Calculated properties

With DFT-PBEsol, we obtain for YInGaN₃ (yttrium indium gallium nitride) (P2₁) (remark: doubtful) a hole mass (harmonic mean over directions) of 2.352 m_e.